Relaxed structures from a DFT study of these cases:
- solid Os(C18H30)(cod) (C18H30 has SMILES CCc1c(CC)c(CC)c(CC)c(CC)c1CC); molecular crystal, hypothetical packing copied from the Ru analogue
- gaseous Os(C18H30)(cod) (C18H30 has SMILES CCc1c(CC)c(CC)c(CC)c(CC)c1CC); hypothetical packing copied from the Ru analogue

They can include metastable forms, forms that only their symmetry keeps from distorting, and reference structures, such as a clean host or a free molecule. Many lattices were held, and may come from another functional.

The crystal (OsC26H42), relaxed in rev-vdW-DF2 with the lattice free:
{"group": "P-1", "cell": {"a": 9.332, "b": 10.632, "c": 13.04, "alpha": 106.04, "beta": 96.27, "gamma": 115.28}, "sites": [["C", "2i", 0.0278, 0.7141, 0.7753], ["C", "2i", 0.0468, 0.8452, 0.6382], ["C", "2i", 0.0667, 0.202, 0.8889], ["C", "2i", 0.0667, 0.2754, 0.3237], ["C", "2i", 0.0672, 0.1917, 0.6624], ["C", "2i", 0.0709, 0.9554, 0.1338], ["C", "2i", 0.0737, 0.3419, 0.6743], ["C", "2i", 0.1894, 0.8589, 0.8371], ["C", "2i", 0.1899, 0.8441, 0.605], ["C", "2i", 0.2131, 0.2066, 0.845], ["C", "2i", 0.2165, 0.2069, 0.7345], ["C", "2i", 0.2196, 0.594, 0.9927], ["C", "2i", 0.2323, 0.7196, 0.6053], ["C", "2i", 0.3424, 0.8799, 0.809], ["C", "2i", 0.3505, 0.7613, 0.7159], ["C", "2i", 0.3518, 0.228, 0.0334], ["C", "2i", 0.3532, 0.2115, 0.6925], ["C", "2i", 0.3559, 0.2028, 0.5748], ["C", "2i", 0.3562, 0.2245, 0.9169], ["C", "2i", 0.357, 0.7548, 0.0531], ["C", "2i", 0.3592, 0.7666, 0.2813], ["C", "2i", 0.3691, 0.9176, 0.3397], ["C", "2i", 0.4144, 0.3847, 0.1189], ["C", "2i", 0.4342, 0.3551, 0.5611], ["C", "2i", 0.4926, 0.2216, 0.7625], ["C", "2i", 0.4953, 0.2341, 0.8759], ["H", "2i", 0.0162, 0.2619, 0.8533], ["H", "2i", 0.0189, 0.1138, 0.4074], ["H", "2i", 0.0235, 0.018, 0.0994], ["H", "2i", 0.0403, 0.6749, 0.376], ["H", "2i", 0.043, 0.8784, 0.3166], ["H", "2i", 0.0494, 0.3104, 0.1669], ["H", "2i", 0.0514, 0.132, 0.5749], ["H", "2i", 0.0533, 0.6194, 0.7476], ["H", "2i", 0.0901, 0.4067, 0.7608], ["H", "2i", 0.1085, 0.265, 0.9786], ["H", "2i", 0.1174, 0.592, 0.9399], ["H", "2i", 0.1183, 0.6142, 0.5875], ["H", "2i", 0.1231, 0.0191, 0.2232], ["H", "2i", 0.1329, 0.3846, 0.3934], ["H", "2i", 0.1625, 0.2478, 0.2995], ["H", "2i", 0.1704, 0.5394, 0.0508], ["H", "2i", 0.1705, 0.9513, 0.0971], ["H", "2i", 0.176, 0.4107, 0.6462], ["H", "2i", 0.1998, 0.9086, 0.9254], ["H", "2i", 0.2202, 0.886, 0.5378], ["H", "2i", 0.2248, 0.1565, 0.033], ["H", "2i", 0.2305, 0.1345, 0.5198], ["H", "2i", 0.2461, 0.6973, 0.2134], ["H", "2i", 0.2639, 0.526, 0.9398], ["H", "2i", 0.2703, 0.9045, 0.3816], ["H", "2i", 0.2883, 0.6974, 0.5367], ["H", "2i", 0.3086, 0.8195, 0.1052], ["H", "2i", 0.3263, 0.6617, 0.7378], ["H", "2i", 0.3446, 0.7055, 0.3386], ["H", "2i", 0.3448, 0.4388, 0.0962], ["H", "2i", 0.3592, 0.9715, 0.2803], ["H", "2i", 0.3646, 0.4154, 0.583], ["H", "2i", 0.3928, 0.807, 0.9917], ["H", "2i", 0.4024, 0.3786, 0.2008], ["H", "2i", 0.423, 0.1774, 0.0603], ["H", "2i", 0.423, 0.143, 0.5443], ["H", "2i", 0.4379, 0.3403, 0.4745], ["H", "2i", 0.4389, 0.5728, 0.3864], ["H", "2i", 0.4539, 0.9428, 0.8785], ["H", "2i", 0.4556, 0.5411, 0.8726], ["H", "2i", 0.4777, 0.8061, 0.7076], ["H", "2i", 0.4879, 0.994, 0.4014], ["Os", "2i", 0.2657, 0.022, 0.7598]]}

A free molecule (26 C, 42 H and 1 Os atoms), relaxed in rev-vdW-DF2:
69
pbc="F F F"
H -3.49 -3.278 -0.146
H -2.183 -2.755 0.955
H -1.817 -3.08 -0.741
H -4.211 0.834 3.033
H -4.217 0.856 1.253
H -3.333 2.102 2.142
H -2.457 -0.616 -4.522
H -1.797 0.973 -4.087
H -3.125 0.283 -3.137
H -0.175 3.634 3.692
H -0.553 3.934 1.978
H -1.684 3.017 2.989
H 0.722 3.166 -4.132
H -0.866 2.712 -3.466
H 0.238 3.707 -2.508
H 3.674 3.067 0.203
H 3.241 1.542 -0.622
H 3.043 1.674 1.127
H 1.405 -3.745 2.481
H -0.25 -3.565 1.892
H 3.401 -2.591 1.521
H 4.165 -1.009 1.551
H 2.275 -3.916 0.269
H 0.65 -4.511 -0.033
H 3.965 -2.411 -0.788
H 3.924 -0.647 -0.733
H -3.701 -0.85 0.242
H -3.292 -1.145 -1.428
H -1.785 0.311 3.081
H -2.631 -0.911 2.149
H -1.548 -1.662 -2.504
H -0.241 -0.822 -3.298
H -0.04 1.143 3.209
H 1.19 2.072 2.391
H 1.878 1.774 -2.387
H 0.815 0.801 -3.387
H 1.505 3.368 -0.935
H 1.279 3.453 0.793
H 0.218 -1.388 2.777
H 2.164 -0.067 2.296
H 0.293 -2.749 -1.522
H 2.007 -1.163 -2.075
C -2.579 -2.663 -0.067
C -3.595 1.034 2.143
C -2.196 0.036 -3.675
C -0.618 3.19 2.787
C 0.193 2.865 -3.215
C 2.954 2.232 0.185
C 0.786 -3.228 1.718
C 3.307 -1.562 1.132
C 1.212 -3.62 0.293
C 3.381 -1.549 -0.404
C -2.885 -1.199 -0.407
C -2.336 0.149 2.144
C -1.182 -0.654 -2.751
C 0.105 1.889 2.412
C 0.818 1.59 -2.622
C 1.528 2.756 -0.021
C 0.826 -1.721 1.921
C 2.007 -0.929 1.635
C 0.966 -2.478 -0.697
C 1.995 -1.514 -1.031
C -1.706 -0.242 -0.285
C -1.447 0.434 0.951
C -0.904 0.087 -1.458
C -0.308 1.303 1.075
C 0.084 1.128 -1.381
C 0.448 1.685 -0.112
Os 0.489 -0.561 0.154
